| formula | space group | system | theory | remark | result |
|---|---|---|---|---|---|
| substitutional Hf at a site 2.1 Å below the Ru(0001) surface | - | - | r²SCAN+rVV10 on rescaled rev-vdW-DF2 geometries | the same calculation in rev-vdW-DF2 missed its lab check on pure metals | reaction energy ΔE for host + Hf(s) → Hf-substituted host + Ru(s) -1.15 eV; segregation energy ΔE_seg referenced to a like site 4.2 Å beneath the surface (negative values favour this site) -0.53 eV |
| amorphous Ga-Zn-O with Ga:Zn = 1:1 | - | Zn atom (neighbours O at 1.95, 2.05 and 2.15 Å; H at 1.56 Å; nearest metal Ga at 3.05 Å; 1.56 Å from the defect) at an O vacancy holding two H (charge 0; as two H on metals; the missing O was bonded to 2 Ga and 2 Zn; nearest metals Ga at 1.9 Å, Zn at 2.3 Å, Zn at 2.7 Å, Zn at 3.0 Å and Ga at 3.0 Å) | HSE06 on r²SCAN geometries | such values missed their lab check; a learned potential made the glass | ⁶⁷Zn NQCC (C_Q) 31.5 MHz; EFG tensor asymmetry 0.79 |
| beta-trisilicon tetranitride | - | - | rev-vdW-DF2 | has imaginary modes | d_min(N-N) 2.789 Å; d_min(N-Si) 1.738 Å; d_min(Si-Si) 2.920 Å |
| alpha-cristobalite SiO2(101) initially bearing 4.9 × 10¹⁴ F/cm², with one O replaced by 2 F at each of 3.7 × 10¹⁴ sites/cm² | - | reaction O(surface) + 2 HF(g) → 2 F(surface) + H2O(g), 1.63 nm² cell | HSE06//r²SCAN+rVV10 | not checked against measurements | mean energy change of the reaction on going from zero to this coverage -0.67 eV; mean energy of reaction for raising the coverage from 2.5 per nm² to this value -0.53 eV |
| rhodium monosilicide | P213 | free-standing 0.84 nm diameter [100] nanowire, 20 atoms per repeat, as Rh10Si10 | r2SCAN | - | fractional coordination loss 1 − ⟨Z⟩/Z_bulk of the ideal cut (neighbors within 2.98 Å) 31 %; undercoordinated atom fraction (as cut, before relaxation) 80 % |
| aqueous [WO2(C4H3O6)(OH)(H2O)]²⁻ | - | distorted octahedral, singlet, ligand bound by 1 alcohol O and 1 carboxyl O, protonated at alcohol O; ligand, in any protonation state: L-tartrate | ωB97M-V/SMD//B3LYP-D4 with no outer waters | - | orbital energy of the HOMO -9.692 eV; LUMO eigenvalue (state may have diffuse character) 0.872 eV; ΔG_solv (implicit solvent) -770.5 kJ/mol; dipole moment in the center-of-mass frame 12.61 D |
| W | Im-3m | free-standing 1.75 nm thick (100) film, 11 atomic layers, 300 K, current along [001] | RPBE on rescaled r²SCAN geometries | not checked against measurements | ballistic conductance per unit width at E − EF = -0.2 eV 17.1 G₀/nm; ballistic conductance per unit width at E − EF = -0.1 eV 15.5 G₀/nm; ballistic conductance per unit width at E − EF = +0.1 eV 16.7 G₀/nm; ballistic conductance per unit width at E − EF = +0.2 eV 16.4 G₀/nm |
| monoclinic zirconium oxide | - | Cl at the O position (Cl_O), charge 0, spin 1/2, on the O site with 3 Zr at a mean 2.09 Å, about C1 symmetry, nucleus: Zr with 7 O at 2.06 to 2.28 Å, 3.12 Å from the atom with the most spin | r²SCAN on HSE06 geometries | - | local spin population from Voronoi analysis 0.167 electrons |
| the gas-phase reaction VO(OtBu)3 → VO(OH)(OtBu)2 + Me2C=CH2 | - | - | transition-state theory on PBE0-D3(BJ) | not checked against measurements | log10 of the high-pressure-limit rate constant in s⁻¹ at 200 °C -9.9; log10 of the high-pressure-limit rate constant in s⁻¹ at 300 °C -5.6; log10 of the high-pressure-limit rate constant in s⁻¹ at 400 °C -2.6 |
| chlorine-terminated silicon (100) in the 2×1 reconstruction (one Cl at each end of every dimer) | - | one impact of a neutral 15 eV Ar atom, incident along the normal, aimed at a point 0.1 Å from the middle of the widest gap between the top atoms, on a line that passes 1.90 Å from Si 1.2 Å below the top and 0.15 Å from Si 2.5 Å below the top, slab at 0 K, at the moment of the greatest force on the projectile | r2SCAN | not checked against measurements; one trajectory, not a mean | system potential energy measured from that of the unperturbed target and the free projectile 9.37 eV |
| w-Al0.75Sc0.25N with 12.5% Zr and 4.17% compensating vacancies on the cation sublattice | - | stress-free, one quasi-random Al28Sc12Zr6N48 cell, uniform polarization reversal through the layered hexagonal structure | r²SCAN+rVV10 | not checked against measurements | transition-state energy for polarization switching, relative to the initial polar state 77.8 meV per formula unit; E_reversed − E_initial (dopants fixed in place) 30.4 meV per formula unit; c-axis spontaneous polarization, half the polarization change on switching 90.4 μC/cm² |
| gas-phase reaction CdF2 → CdF + F | - | - | a collision-limit estimate on ωB97M-V//PBE0-D3(BJ) | not checked against measurements | upper bound on log10(k∞/s⁻¹) at 200 °C -30.9; upper bound on log10(k∞/s⁻¹) at 300 °C -22.5; upper bound on log10(k∞/s⁻¹) at 400 °C -16.7 |
| In-N bond breaking by F⁻(aq) in InN modeled as an In(OH)2(H2O)-NHIn(OH)2(H2O) cluster | - | 3 further explicit waters, etchant at 1 mol/L, a path on which the metal first binds the new group | ωB97M-V/C-PCM//B3LYP-D4 | this method missed its lab check; includes the metal's uptake of water; the metal may hold too few waters; forms with a further bridge, which can be much lower, were left out | complexation free energy at 25 °C (reactant complex minus separated reactants) -23.7 kJ/mol; ΔG_TS1 relative to the sum of the isolated reactants (In–F bond making, T = 25 °C) -8.4 kJ/mol; Gibbs free energy of the intermediate (bond intact, new non-water ligand on the metal) relative to the separated reactants at 25 °C -63.1 kJ/mol; Gibbs energy at 25 °C of the second transition state, where the indium–nitrogen bond breaks, referenced to infinitely separated reactants 3.4 kJ/mol; G(product complex) − G(separated reactants) at 25 °C -21.8 kJ/mol |
| interstitially dissolved O at the [001] symmetric tilt Σ5 (310) boundary in CsCl-type IrAl | - | one solute atom per 0.85 nm² | RPBE | not checked against measurements | segregation energy of the most favorable segregation site, with respect to an interstitial site in bulk IrAl (negative for binding) -2.85 eV |
| gas-phase reaction TaCl3 → TaCl2 + Cl | - | - | a collision-limit estimate on ωB97M-V//PBE0-D3(BJ) with Lindemann falloff | not checked against measurements; spin-contaminated; a ground state's spin is unsure; the products need a change of spin | log10 of the upper limit to the rate constant in s⁻¹ at 300 °C in 100 Pa of N2 -28.8 |
| Rh(acac)3 adsorbed on Rh(111) precovered with 5.7 CO per nm² | - | 1.57 nm² cell, acac: acetylacetonate | rev-vdW-DF2 | - | nearest surface Rh distance from adsorbate C 2.17 Å; nearest surface Rh distance from adsorbate O 2.02 Å; maximum C–C bond distance in the adsorbate 1.51 Å; r_max(Rh–O), adsorbate-internal bonds 2.08 Å; r_max(C–O), adsorbate-internal bonds 1.40 Å |
| a-HfO2 (6.7 OH/nm²) | - | reaction [C4H4N]* + HfCl4 → Cl* + [C4H4N]HfCl3 at a full inhibitor layer of pyrrole (bound by pyrrole + OH* → C4H4N* + H2O; 3.3 per nm²), less one molecule per cell,, 1.19 nm² cell, gas at 10 Pa | transition-state theory on rev-vdW-DF2//r²SCAN+rVV10 | not checked against measurements; from a constrained structure, not a true saddle; in the adsorbed product the ligand only bridges to the surface; one patch of a glass that a learned potential made; the products lie above the transition state; the separated products may be too high; with estimated vibrations | log10 of the net rate per site in s⁻¹ at 150 °C, ignoring competing reactions -2.4; log10 of the net rate per site in s⁻¹ at 250 °C, ignoring competing reactions 1.2; log10 of the net rate per site in s⁻¹ at 350 °C, ignoring competing reactions 3.1 |
| clean TiN(100) | - | C atom (bonded to 2 H and C, and to Ti of the surface; one of 2 alike) of intact adsorbed C2H4, coverage 0.86 per nm² | PBEsol ΔSCF on r²SCAN+rVV10 geometries | its lab check passed, but had no case like this | C 1s XPS peak position on a Fermi-referenced binding-energy scale calibrated with one measured line 284.66 eV |
| gas-phase reaction MoO2Br2 + Si(OH)2(OSiH3)2 → MoO(OSi(OH)(OSiH3)2)(OH)Br2 | - | second reactant: a molecular model of a geminal silanol; surface modeled: silica | r²SCAN-D4//ωB97X-D3(BJ) | not checked against measurements | enthalpy of reaction at 298 K -34.1 kJ/mol |
| LuNi4B | P6/mmm | - | RPBE | not checked against measurements | G/A (ballistic) across (0001) 0.627 ×10¹⁵ S/m²; G/A (ballistic) across (10-10) 0.347 ×10¹⁵ S/m²; G/A (ballistic) across (11-20) 0.350 ×10¹⁵ S/m²; G/A (ballistic) across (10-11) 0.483 ×10¹⁵ S/m²; mean ballistic G/A, averaged over all planes 0.478 ×10¹⁵ S/m² |
| low-density a-InGaZnO4 (ρ = 5.53 g/cm³) | - | O atom (of a hydroxyl; neighbours Zn at 1.99 Å (which has 4 O), Zn at 2.05 Å (4 O), In at 2.50 Å (4 O); H at 0.974 Å; 0.97 Å from the defect) at interstitial H (charge -1; as a hydroxyl; nearest metals Zn at 2.5 Å, Zn at 2.5 Å, In at 2.6 Å, Ga at 2.7 Å and Ga at 2.9 Å) | LAK ΔSCF on r²SCAN geometries | a learned potential made the glass; metals trap two of the electrons, and in HSE06 such forms are almost never as stable as charge +1; without the cell's charged background, about 0.2 eV higher per unit of positive charge | O 1s core-level binding energy shift relative to the O average in the defect-free film 0.47 eV |
| aqueous conversion of [TiF3(H2O)3] (octahedral, doublet) to [TiF3(H2O)2] (trigonal bipyramidal, doublet) | - | balanced by liquid water | ωB97M-V/SMD//B3LYP-D4 with no outer waters | not checked against measurements | ΔG⦵ at 25 °C 18.1 kJ/mol |
| amorphous In-Ga-O with In:Ga = 2:1 | - | O atom (bonded to 2 In and 2 Ga; 3.41 Å from the defect) at an O vacancy holding one H (charge +1; as H on metal; the missing O was bonded to 2 In and 1 Ga; nearest metals In at 2.0 Å, In at 2.1 Å, Ga at 2.8 Å, In at 3.1 Å and Ga at 3.2 Å) | LAK on r²SCAN geometries | such values missed their lab check; a learned potential made the glass; includes a lasting rearrangement of the glass; the sign means little, as η is near 1 | ¹⁷O C_Q 1.96 MHz |
| formation of CoH2(CO)3 from Co(CO)3 and H2 by gas-phase oxidative addition | - | - | transition-state theory with Eckart tunneling on CCSD(T)//ωB97X-D3(BJ) | the same calculation in ωB97M-V missed its lab check on rates; a large T1 diagnostic; a lower saddle may exist; may be far slower at low pressure; its basis overbinds saddles with such heavy atoms, so the barrier is probably too low | log10 rate constant (cm3 molecule-1 s-1, 100 °C, high-P limit) -13.5; log10 rate constant (cm3 molecule-1 s-1, 200 °C, high-P limit) -13.0; log10 rate constant (cm3 molecule-1 s-1, 300 °C, high-P limit) -12.8; log10 rate constant (cm3 molecule-1 s-1, 400 °C, high-P limit) -12.5 |
| Hf6CoBi2 | P-62m | r2SCAN structure | PBEsol + Boltzmann transport with a constant mean free path | not checked against measurements | three-axis-averaged transverse orbital Δρ/ρ(0) at Bℓ = 100 T nm (ℓ the mean free path) 0.75 %; three-axis-averaged transverse orbital Δρ/ρ(0) at Bℓ = 1000 T nm (ℓ the mean free path) 29 %; orbital magnetoresistance with field parallel to current (average of three axes, B times mean free path = 100 T nm) 0.46 %; orbital magnetoresistance with field parallel to current (average of three axes, B times mean free path = 1000 T nm) 20 % |
| (0001)-oriented wurtzite-phase ZnO, surface-hydroxylated to 5.6 bridging OH groups/nm² | - | Cl atom (in BCl; bonded to B) of reacted BCl3 (split into BCl (on O) and 2 × Cl (on Zn)), coverage 0.92 per nm² | r²SCAN ΔSCF on r²SCAN+rVV10 geometries | its lab check passed, but had no case like this; the slab has an unscreened polarization field; the slab's own field lowers the top's lines by roughly 0.2 eV against the substrate's; other products may be lower | Cl 2p3/2 BE (vs. E_vac of the adsorbate-free surface, one-point calibration to experiment) 203.05 eV |
| an O vacancy near the interface of amorphous Al2O3 on bixbyite In2O3(001) | - | 1.2 Å into the amorphous Al2O3 from interface 1, total charge 0, reaction: the O vacancy + H2 → 2 H on its cations | r2SCAN | one path at one site in one model; an end point may not be fully relaxed; only H's modes are counted; not checked against measurements | zero-point vibrational energy (ZPVE) correction to the forward barrier height, with H -0.057 eV; ZPE correction to the forward barrier (D) -0.040 eV; change in reverse barrier height due to zero-point energy, H case -0.035 eV; ΔE_ZPE,rev (D) -0.025 eV; ZPE correction to ΔE_rxn with ordinary hydrogen (protium) -0.021 eV; reaction-energy shift from zero-point motion for ²H -0.015 eV |
| amorphous In-Zn-O with In:Zn = 1:5 | - | Zn atom (bonded to 4 O at 1.93 to 2.05 Å) (the 2nd highest in coupling of 3 such), defect-free, quenched sample 2 | r²SCAN with semicore states | such values missed their lab check; a learned potential made the glass | ⁶⁷Zn NQCC (C_Q) 19.5 MHz |
| adlayer of acac on Si-terminated CoSi2(111) | - | 1.12 nm² cell, acac: acetylacetonate | rev-vdW-DF2 | the surface itself rearranges; the thin slab's top layer has slid | WF at 4.5 per nm² 3.26 eV; adsorbate Bader charge, averaged over the adlayer, at 4.5 adsorbates/nm² -1.01 e; WF at 5.4 per nm² 3.54 eV; adsorbate Bader charge, averaged over the adlayer, at 5.4 adsorbates/nm² -0.94 e |
| reaction CH2FCF3(g) + e⁻ → CF3CH2(g) + F⁻(g) | - | parent molecule: 1,1,1,2-tetrafluoroethane | PBE0-D3(BJ)//ωB97X-D3(BJ) | not checked against measurements | thermochemical reaction threshold ΔE(0 K) 1.36 eV |
| aqueous conversion of [Ga(NH3)2(OH)(H2O)3]²⁺ (octahedral, singlet) to [Ga(NH3)2(OH)(H2O)2]²⁺ (trigonal bipyramidal, singlet) | - | balanced by liquid water | LC-ωPBE-D3(BJ)/SMD//B3LYP-D4 with no outer waters | not checked against measurements | ΔG⦵ at 25 °C -4.8 kJ/mol |
| PH2(a) → PH(a) + H(a) on NiSi(111)-Ni/Si | - | - | harmonic transition-state theory on r²SCAN+rVV10//rev-vdW-DF2 | the same calculation in rev-vdW-DF2 missed its lab check on barriers; the surface itself rearranges | log10(kf/s⁻¹) at 200 °C 10.9; log10(kf/s⁻¹) at 300 °C 11.2; log10(kf/s⁻¹) at 400 °C 11.4; 300 °C reverse rate constant per site at unit coverages, log10(k/s⁻¹) 5.4 |